Calculated properties

Crystal, Theory, Minimum bond length from adsorbed-species zinc to surface cobalt [Å]
zinc adatom on the (0001) surface of cobalt, rev-vdW-DF2, 2.46